DFT results

| crystal | symmetry | functional | remark | energy of mixing from ZrAgIn and ZrZnIn in the P63/mmc structure [meV/atom] |
|---|---|---|---|---|
| Zr₂ZnAgIn₂ | P-6m2, No. 187 | HISS | doubtful: the cell and its end members may not have kept one structure | -0.359 |